Calculated properties

α-cristobalite SiO$_{2}$ (101) with silanol number α$_{OH}$ = 4.9 nm⁻² (single silanols), surface O atom (bonded to H and Si, and to W of the adsorbate; donating an H bond to O; level with the adsorbate-free surface's top heavy atom) beside intact adsorbed WOF4, coverage 0.61 per nm²
functional: PBEsol ΔSCF on r2SCAN+rVV10 geometries
remark: its lab check passed, but had no case like this
core-level O 1s binding energy (from the vacuum level of the adsorbate-free surface, calibrated to one measured line): 539.25 eV
core-level O 1s binding-energy shift (relative to the substrate's own line): 1.31 eV